DFT results

| Compound | Symmetry | Functional | Remark | Mean electron mass [electron masses] |
|---|---|---|---|---|
| ordered Mg₀.₈Zn₀.₂O | I4/mmm, No. 139 | SCAN+rVV10 | - | 0.38 |
| Na₄AuBr₂Cl | P2/m, No. 10 | r2SCAN | - | 0.36 |
| Cu2SbPS8 | C2 | rVV10 | doubtful | 0.78 |
| NaBGeO₄ | I4̄, No. 82 | r2SCAN | - | 0.52 |
| ordered RbBaAs₀.₅Sb₀.₅ | P4mm, No. 99 | PBEsol | - | 0.26 |
| CsAgTe | P6̄m2, No. 187 | r2SCAN | - | 0.11 |
| FrRuCl2F4 | P-1 | HSE12 | not the ground state; doubtful | 2.83 |
| Mg₄AlNbO₈ | F4̄3m, No. 216 | LAK | doubtful | 3.07 |
| RbAlS2 | Ama2 | r2SCAN | - | 0.39 |
| ordered CsK₀.₂₅Rb₀.₇₅Te | P4̄3m, No. 215 | PBEsol | - | 0.31 |
| Al₆P₅Sb | P3m1, No. 156 | optB88-vdW | - | 0.37 |
| ZnHfN2 | I-42d | PBEsol | - | 0.60 |
| Ba₄Zr₃PbO₁₂ | Im3̄m, No. 229 | r2SCAN | - | 0.38 |
| ordered NaSn₀.₅Ge₀.₅Cl₃ | R3, No. 146 | HSE06 | - | 1.16 |
| SrPb₅S₆ | C2/m, No. 12 | optPBE-vdW | doubtful | 0.24 |
| Fr₃YF₆ | I4/m, No. 87 | BEEF-vdW | - | 0.44 |
| In2GaAl2P5 | I-4m2 | PBEsol | doubtful | 0.26 |
| Y2Se2S | P-1 | PBEsol | doubtful | 0.37 |
| Cs₂Rb₂TeHI | Imm2, No. 44 | r2SCAN | - | 0.49 |
| Ca₃NbVO₈ | Cm, No. 8 | r2SCAN+D3(BJ) | doubtful | 4.11 |
| CuAg₂C₃N₃Se₂S | Cm, No. 8 | LDA | - | 0.50 |
| ordered RbNa₀.₅Li₀.₅S | P4̄m2, No. 115 | r2SCAN | - | 0.32 |
| strontium pyroniobate | C2/m, No. 12 | vdW-DF-cx | - | 1.88 |
| MgPb4Se2S3 | Imm2 | PBEsol | - | 0.19 |